First-principles data

When the initial uptake of tricarbonyl(trimethylenemethane)ruthenium after the inhibitor bis(dimethylamino)dimethylsilane (100 Pa; a full layer wherever it stays) on bare Pt(111) surface versus a methylated amorphous SiO2 surface used to model SiOCH, with 2.8 Si-CH3 and 1.4 OH per nm² (under 10 Pa of precursor) is calculated with transition-state theory on r2SCAN+rVV10 (no better than guessing on published processes) (remark: this method missed its lab check on sticking probabilities; first steps on ideal surfaces, not a film's selectivity; one patch of a glass that a learned potential made; the limits are for a further step that takes 1 s or no time; the slab may have a lower form; this approach missed its lab check on selectivity; uptake on Pt(111) may be too high; uptake on SiOCH may be too high), the log10 uptake-rate ratio, Pt(111) over SiOCH, at 150 °C (lower bound) is 20.5 and the upper bound for the uptake rate on Pt(111) relative to that on SiOCH, as log10, at 150 °C is 21.8.